Calculated properties

At the r2SCAN level, aluminum-substituted HfO₂ in the polar oIII phase (Pca2_1, 12.5 cat.% dopant aggregated on neighboring cation sites, compensated by V_O on 3.12% of the O sublattice) (stress-free, Hf28Al4O62 cell) (remark: not checked against measurements) shows a Hill bulk modulus of 188 GPa and a Hill shear modulus of 97 GPa.

At the PBEsol level, Ce-alloyed polar Pca2₁ Hf₀.₂₅Zr₀.₇₅O₂ with Ce on 3.12% of cation sites (stress-free, one quasi-random Zr24Hf7CeO64 cell) (remark: not checked against measurements) shows a Hill bulk modulus of 209 GPa and a Hill shear modulus of 104 GPa.

According to r²SCAN+rVV10, lanthanum-doped Hf₀.₇₅Zr₀.₂₅O₂ in the polar Pca2_1 phase, La on 6.25% of cation sites with compensating V_O on 1.56% of O sites (stress-free, one quasi-random Hf23Zr7La2O63 cell) (remark: not checked against measurements) has a Hill bulk modulus of 207 GPa and a Hill shear modulus of 105 GPa.

According to PBEsol, polar orthorhombic (Pca21) ZrO2 with Pb on 3.12% of the cation sites and compensating vacancies on 1.56% of the O sites (stress-free, one quasi-random Zr31PbO63 cell) (remark: not checked against measurements) has a Hill bulk modulus of 193 GPa and a Hill shear modulus of 97 GPa.

At the r²SCAN+rVV10 level, monoclinic (P21/c) Hf0.5Zr0.5O2 with Al on 6.25% of the cation sites, compensating vacancies on 1.56% of the O sites and uncompensated vacancies on 3.12% of the O sites (stress-free, one quasi-random Hf15Zr15Al2O61 cell) (remark: not checked against measurements) shows a Hill bulk modulus of 156 GPa and a Hill shear modulus of 86 GPa.

At the r²SCAN+rVV10 level, P42/nmc-phase Hf₀.₅Zr₀.₅O₂ whose cation sites are 12.5% Nb and whose anion sites are 6.25% N (stress-free, one quasi-random Hf14Zr14Nb4O60N4 cell) (remark: not checked against measurements) shows a Hill bulk modulus of 183 GPa and a Hill shear modulus of 44 GPa.

According to r2SCAN, polar orthorhombic ZrO₂ (space group Pca2_1) with compensating V_O on 1.56% of O sites and Al on 6.25% of cation sites, the dopants filling adjacent cation planes normal to the b axis in turn (stress-free, Zr30Al2O63 cell) (remark: not checked against measurements) has a Hill bulk modulus of 187 GPa and a Hill shear modulus of 86 GPa.

At the r²SCAN+rVV10 level, cation-anion co-doped m-HfO₂ (P21/c), Ta on 3.12% of cation sites, N on 1.56% of anion sites (stress-free, one quasi-random Hf31TaO63N cell) (remark: not checked against measurements) shows a Hill bulk modulus of 198 GPa and a Hill shear modulus of 105 GPa.

At the r²SCAN+rVV10 level, Ce-doped t-Hf₀.₅Zr₀.₅O₂ (P42/nmc, 18.8% Ce on cation sites) (stress-free, one quasi-random Hf13Zr13Ce6O64 cell) (remark: not checked against measurements; the tetragonal cell is distorted, and is tetragonal only on average) shows a Hill bulk modulus of 212 GPa and a Hill shear modulus of 71 GPa.

According to PBEsol, polar orthorhombic (Pca21) HfO2 with N on 1.56% of the anion sites and F on 1.56% of the anion sites (stress-free, Hf32O62NF cell) (remark: not checked against measurements) has a Hill bulk modulus of 222 GPa and a Hill shear modulus of 113 GPa.

At the HSE06 level, indium-doped ZrO₂ in the polar Pca2_1 phase, In on 12.5% of cation sites with compensating V_O on 3.12% of O sites (stress-free, one quasi-random Zr28In4O62 cell) (remark: not checked against measurements) shows a Hill bulk modulus of 189 GPa and a Hill shear modulus of 86 GPa.

According to LDA, polar orthorhombic HfO₂ whose cation sites are 6.25% Gd and 3.12% Si, with 1.56% of the O sites vacant to compensate (stress-free, one quasi-random Hf29Gd2SiO63 cell) (remark: not checked against measurements) has a Hill bulk modulus of 214 GPa and a Hill shear modulus of 96 GPa.

At the HSE06 level, chromium-doped ZrO₂ in the polar Pca2_1 phase, Cr on 18.8% of cation sites with compensating V_O on 4.69% of O sites (stress-free, one quasi-random Zr26Cr6O61 cell) (remark: not checked against measurements; the polar phase is strongly distorted) shows a Hill bulk modulus of 147 GPa and a Hill shear modulus of 72 GPa.

According to HSE06, bismuth-doped Hf₀.₅Zr₀.₅O₂ in the polar Pca2_1 phase, Bi on 12.5% of cation sites with compensating V_O on 3.12% of O sites (stress-free, one quasi-random Hf14Zr14Bi4O62 cell) (remark: not checked against measurements) has a Hill bulk modulus of 163 GPa and a Hill shear modulus of 81 GPa.

At the r²SCAN+rVV10 level, Sb-substituted m-phase Hf₀.₅Zr₀.₅O₂ (P21/c) with a Sb cation fraction of 12.5% and a compensating O-vacancy fraction of 3.12% (stress-free, one quasi-random Hf14Zr14Sb4O62 cell) (remark: not checked against measurements) shows a Hill bulk modulus of 179 GPa and a Hill shear modulus of 80 GPa.

According to r²SCAN+rVV10, tetragonal (P42/nmc) ZrO2 with La on 3.12% of the cation sites and Nb on 3.12% of the cation sites (stress-free, one quasi-random Zr30LaNbO64 cell) (remark: not checked against measurements) has a Hill bulk modulus of 188 GPa and a Hill shear modulus of 67 GPa.

At the r²SCAN+rVV10 level, monoclinic ZrO₂, space group P21/c, with Ca on 3.12% and Mo on 3.12% of cation sites (stress-free, one quasi-random Zr30CaMoO64 cell) (remark: not checked against measurements) shows a Hill bulk modulus of 158 GPa and a Hill shear modulus of 90 GPa.

At the r2SCAN level, layer-ordered lanthanum-substituted ZrO₂ in the polar oIII phase (Pca2_1, 12.5 cat.% dopant filling consecutive cation planes in turn normal to a, compensated by V_O on 3.12% of the O sublattice) (stress-free, Zr28La4O62 cell) (remark: not checked against measurements; a more distorted form of the stress-free polar phase is lower) shows a Hill bulk modulus of 160 GPa and a Hill shear modulus of 68 GPa.

At the r²SCAN+rVV10 level, tetragonal (P42/nmc) HfO₂:Cd with Cd at a cation-site fraction of 6.25% and compensating V_O at an O-site fraction of 3.12% (stress-free, one quasi-random Hf30Cd2O62 cell) (remark: not checked against measurements; the tetragonal cell is distorted, and is tetragonal only on average) shows a Hill bulk modulus of 224 GPa and a Hill shear modulus of 88 GPa.

According to r²SCAN+rVV10, t-ZrO₂ (space group P42/nmc) with 6.25% Y on cation sites, 1.56% compensating V_O and 3.12% uncompensated V_O, each per O site (stress-free, one quasi-random Zr30Y2O61 cell) (remark: not checked against measurements) has a Hill bulk modulus of 192 GPa and a Hill shear modulus of 71 GPa.

At the r2SCAN level, polar orthorhombic ZrO₂ whose cation sites are 12.5% Gd and 6.25% Ti, with 3.12% of the O sites vacant to compensate (stress-free, one quasi-random Zr26Gd4Ti2O62 cell) (remark: not checked against measurements; the polar phase is strongly distorted) shows a Hill bulk modulus of 198 GPa and a Hill shear modulus of 86 GPa.

At the r²SCAN+rVV10 level, Fe-substituted m-phase HfO₂ (P21/c) with a Fe cation fraction of 12.5% and a compensating O-vacancy fraction of 3.12% (stress-free, one quasi-random Hf28Fe4O62 cell) (remark: not checked against measurements) shows a Hill bulk modulus of 206 GPa and a Hill shear modulus of 92 GPa.

According to r²SCAN+rVV10, orthorhombic Pca2_1 ZrO₂ doped with Sn on 3.12% of the cation sites, with uncompensated vacancies on 3.12% of the O sites (stress-free, one quasi-random Zr31SnO62 cell) (remark: not checked against measurements) has a Hill bulk modulus of 192 GPa and a Hill shear modulus of 100 GPa.

According to LDA, the polar Pca2₁ phase of ZrO₂ with 12.5 cat.% V and N on 6.25% of anion sites (stress-free, one quasi-random Zr28V4O60N4 cell) (remark: not checked against measurements; a more distorted form of the stress-free polar phase is lower) has a Hill bulk modulus of 163 GPa and a Hill shear modulus of 72 GPa.

At the HSE06 level, polar Pca2₁ Hf₀.₅Zr₀.₅O₂ with cation-site fractions of 12.5% Gd and 12.5% Nb (stress-free, one quasi-random Hf12Zr12Gd4Nb4O64 cell) (remark: not checked against measurements; uncertain, as one strain is very soft) shows a Hill bulk modulus of 141 GPa and a Hill shear modulus of 89 GPa.

At the r²SCAN+rVV10 level, Sc-substituted m-phase ZrO₂ (P21/c) with a Sc cation fraction of 12.5% and a compensating O-vacancy fraction of 3.12% (stress-free, one quasi-random Zr28Sc4O62 cell) (remark: not checked against measurements) shows a Hill bulk modulus of 181 GPa and a Hill shear modulus of 86 GPa.

According to r²SCAN+rVV10, In-substituted m-phase ZrO₂ (P21/c) with an In cation fraction of 6.25% and a compensating O-vacancy fraction of 1.56% (stress-free, one quasi-random Zr30In2O63 cell) (remark: not checked against measurements) has a Hill bulk modulus of 174 GPa and a Hill shear modulus of 89 GPa.

At the PBEsol level, polar orthorhombic (Pca21) ZrO2 with Sc on 12.5% of the cation sites and Ta on 12.5% of the cation sites (stress-free, one quasi-random Zr24Sc4Ta4O64 cell) (remark: not checked against measurements) shows a Hill bulk modulus of 199 GPa and a Hill shear modulus of 102 GPa.

At the r²SCAN+rVV10 level, O-deficient Y-doped monoclinic HfO₂ (P21/c), 6.25% of cations replaced by Y, 1.56% of O sites vacant to balance the dopant and 1.56% more vacant and uncompensated (stress-free, one quasi-random Hf30Y2O62 cell) (remark: not checked against measurements) shows a Hill bulk modulus of 181 GPa and a Hill shear modulus of 97 GPa.

According to PBEsol, polar orthorhombic (Pca21) HfO2 with Sc on 12.5% of the cation sites and F on 6.25% of the anion sites (stress-free, one quasi-random Hf28Sc4O60F4 cell) (remark: not checked against measurements) has a Hill bulk modulus of 209 GPa and a Hill shear modulus of 106 GPa.

According to PBEsol, polar Pca2₁ HfO₂ with cation-site fractions of 3.12% Lu and 3.12% Ta (stress-free, one quasi-random Hf30LuTaO64 cell) (remark: not checked against measurements) has a Hill bulk modulus of 218 GPa and a Hill shear modulus of 112 GPa.

At the PBEsol level, the polar Pca2₁ phase of ZrO₂ with 12.5 cat.% Y and F on 6.25% of anion sites (stress-free, one quasi-random Zr28Y4O60F4 cell) (remark: not checked against measurements) shows a Hill bulk modulus of 200 GPa and a Hill shear modulus of 95 GPa.